First-principles data

Q: What does DFT-r2SCAN give for cubic Y₂HgS₄ [Fd-3m]?
A: The magnetic moment per atom is 0.0 μB per atom.

Task: estimate the DFT-r2SCAN result for tetragonal PbZr₂₃Sn₈O₆₄ [P-42m].
Answer: magnetic moment per atom 0.0 μB per atom

Q: What does DFT-HSE06 give for InGaAs2 [I-42d]?
A: The magnetic moment per atom is 0.0 μB per atom.

Q: What does DFT-r2SCAN give for K2Zr6O6N3 [P-31m]?
A: The magnetic moment per atom is 0.0 μB per atom.

Q: What does DFT-r2SCAN give for orthorhombic K₃GaCrN₄ [Pnna]?
A: The magnetic moment per atom is 0.0 μB per atom.

Q: What does r²SCAN+rVV10 give for orthorhombic AgCl [Cmcm]?
A: The magnetic moment per atom is 0.0 μB per atom.

Task: estimate the DFT-r2SCAN result for monoclinic LiSrNd₃TiO₈ [Cm] (remark: 4f moments left out).
Answer: magnetic moment per atom 0.0 μB per atom

Q: What does r²SCAN+U give for tetragonal Rh₂Ti₃Cl₁₈ [I4₁22]?
A: The magnetic moment per atom is 0.0 μB per atom.

Q: What does DFT-r2SCAN give for tetragonal Mn₄Co₄Ni₄GeSi₃ [P4mm]?
A: The magnetic moment per atom is 1.3 μB per atom.

Task: estimate the HSEsol result for monoclinic Cs₁₅AgPd₈I₁₆Cl₃₂ [Cm].
Answer: magnetic moment per atom 0.0 μB per atom

Q: What does DFT-r2SCAN give for tetragonal Y₄MgSi₃ [I4/mcm] (remark: the magnetic order is undecided)?
A: The magnetic moment per atom is 0.1 μB per atom.

Q: What does DFT-r2SCAN give for hexagonal Zr₅Bi₃O [P6₃/mcm]?
A: The magnetic moment per atom is 0.0 μB per atom.

Task: estimate the DFT-r2SCAN result for tetragonal BeSiB₂ [I4₁/amd].
Answer: magnetic moment per atom 0.0 μB per atom

Task: estimate the DFT-r2SCAN result for tetragonal Ti₂PdAl₈ [P4/mmm].
Answer: magnetic moment per atom 0.0 μB per atom

Task: estimate the DFT-r2SCAN result for ThFeAl [P-62m].
Answer: magnetic moment per atom 0.0 μB per atom

Task: estimate the r²SCAN+D4 result for skippenite (Bi2TeSe2) [R-3m].
Answer: magnetic moment per atom 0.0 μB per atom

Q: What does DFT-r2SCAN give for rhombohedral Cu₁₂Ga [R-3]?
A: The magnetic moment per atom is 0.0 μB per atom.

Task: estimate the DFT-HSE06 result for n = 3 Ruddlesden-Popper Ca₄Ti₃O₁₀.
Answer: magnetic moment per atom 0.0 μB per atom

Q: What does DFT-r2SCAN give for Hf2Hg2N [P-3m1]?
A: The magnetic moment per atom is 0.0 μB per atom.

Task: estimate the DFT-r2SCAN result for tetragonal V₈CoAl [P4/mmm].
Answer: magnetic moment per atom 0.0 μB per atom

Q: What does DFT-PBEsol give for tetragonal Ta₄W₁₈SbP [P4mm]?
A: The magnetic moment per atom is 0.0 μB per atom.

Q: What does r²SCAN+rVV10 give for monoclinic Ca₃AlN₃ [P2₁/c]?
A: The magnetic moment per atom is 0.0 μB per atom.

Q: What does r²SCAN+rVV10 give for B2 LaTl?
A: The magnetic moment per atom is 0.0 μB per atom.

Q: What does DFT-r2SCAN give for Y7Mg22 [R3m]?
A: The magnetic moment per atom is 0.0 μB per atom.

Q: What does r²SCAN+rVV10 give for trigonal BaAg₂GeS₄ [P3₁21]?
A: The magnetic moment per atom is 0.0 μB per atom.

Task: estimate the DFT-HSE06 result for monoclinic K₂CuPO₄ [C2/m].
Answer: magnetic moment per atom 0.0 μB per atom

Q: What does DFT-r2SCAN give for trigonal CdSe₃I₂ [P-3]?
A: The magnetic moment per atom is 0.0 μB per atom.

Task: estimate the DFT-r2SCAN result for pseudowollastonite-type SrGeO₃ [C2/c].
Answer: magnetic moment per atom 0.0 μB per atom

Task: estimate the DFT-r2SCAN result for triclinic GdBiTaV₅O₁₈ [P1] (remark: the magnetic order is undecided).
Answer: magnetic moment per atom 0.3 μB per atom

Task: estimate the vdW-DF-cx result for trigonal Sb(SeO₃)F₃ [P3].
Answer: magnetic moment per atom 0.0 μB per atom

Task: estimate the DFT-r2SCAN result for cubic Ti₄Co₇Ge₄ [P-43m].
Answer: magnetic moment per atom 0.4 μB per atom

Task: estimate the r²SCAN+rVV10 result for trigonal GdBi₅Ge₆Te₁₅ [P31m] (remark: the magnetic order is undecided).
Answer: magnetic moment per atom 0.3 μB per atom